Computed values

Calculations on O(i) in bixbyite indium oxide (charge -1, spin 1/2, about C1 symmetry, nucleus: In with 7 O at 2.15 to 2.33 Å, 2.15 Å from the atom with the most spin) with DFT-HSE06 (remark: this charge is never the stable one) yield a ¹¹⁵In nuclear quadrupole coupling constant of 136 MHz, a ηQ of 0.38, a ∫(ρ↑ − ρ↓) dV over the atom's Voronoi cell of -0.006 electrons, a site-projected net spin of s character (PAW sphere) of -0.007 electrons, a spin-up minus spin-down p occupation in the atom's PAW sphere of -0.006 electrons and a d-projected spin magnetization within the atom's PAW sphere of 0.001 electrons. With PBEsol (partly with r2SCAN force constants) + T-matrix and Boltzmann transport, we obtain for Li(Ge) in germanium (Ge) (charge -1, 2 unpaired electrons, no free-carrier scattering, 1e20 defects/cm³) (remark: the same calculation in r2SCAN missed its lab check on dopants that give free carriers; leaves out scattering by the defect's spin or reorientation; rough, as its electronic state depends on the k-points; the host's gap nearly or wholly closes in this functional; rough, as an atom is too loosely held to be harmonic) a 200 K lattice thermal conductivity of 24.6 W/m·K, a 400 K lattice thermal conductivity of 15.6 W/m·K and a 600 K lattice thermal conductivity of 11.5 W/m·K. With DD-RSH-CAM, we obtain for Au(i) in 4H-silicon carbide (remark: a lower state may be missing; a charge may not be stable; the guest may have taken a host atom's site; this method missed its lab check) a highest stable charge state of 3 e. Calculations on interstitial-type H defect near the boundary of non-crystalline Al2O3 on non-crystalline InGaZn4O7 (1.1 Å into the amorphous Al2O3 from interface 1, bonded to 1 O at charge +1, bonded to 1 Ga + 1 Zn at charge -1, Fermi level at the VBM of amorphous InGaZn4O7, against H2 molecules) with DFT-HSE06 (remark: one site in one model; its depth differs with its charge; not checked against measurements) yield a defect formation energy in charge state -1 of 4.12 eV. With DFT-PBEsol, we obtain for a 3-atom Cu cluster on θ-TaN(0001), with a full layer of NH in the places of the next N (unreacted with the surface) (remark: the same calculation in r2SCAN+rVV10 missed its lab check; a lower flat form between the capping groups may have been missed; an idealized termination) an energy of the heaped or upright form less the flat-lying form of -2.17 eV. Calculations on wurtzite AlN with Ca on 16.7% of the cation sites and Si on 16.7% of the cation sites ((0001) film at -2% biaxial strain, one quasi-random Al32Ca8Si8N48 cell) with r2SCAN+rVV10 (remark: this method missed its lab check) yield an ε∞,⊥ of 4.46 and an ε∞ parallel to c of 4.63. With PBEsol + Boltzmann transport with a constant relaxation time, we obtain for YPdGe (space group Imm2, no. 44) (r2SCAN structure, axes a < c < b) (remark: the same calculation in r2SCAN missed its lab check on Hall coefficients for a constant mean free path; so anisotropic that a polycrystal's value can lie far from the mean) a weak-field ordinary Hall coefficient at 295 K with the magnetic field along the a axis of 4.72 ×10⁻¹⁰ m³/C, an ordinary Hall coefficient for B ∥ b and ωcτ ≪ 1 at 295 K (RH < 0 for electrons) of 14.7 ×10⁻¹⁰ m³/C, an ordinary Hall coefficient R0 in the low-field limit (T = 295 K, H ∥ c, negative for electrons) of 10.5 ×10⁻¹⁰ m³/C and a 295 K ordinary Hall coeff. (low field, avg. over directions, − for electrons, + for holes) of 9.96 ×10⁻¹⁰ m³/C. With DFT-HSE06, we obtain for H(i)-O(i) in quartz (silica) (space group P3221, no. 154) (charge 0, spin 1/2, about C1 symmetry, nucleus: Si with 4 O at 1.59 to 1.63 Å, 3.14 Å from the atom with the most spin) a ∫(ρ↑ − ρ↓) dV over the atom's Voronoi cell of 0.001 electrons and a d-projected spin magnetization within the atom's PAW sphere of 0.001 electrons.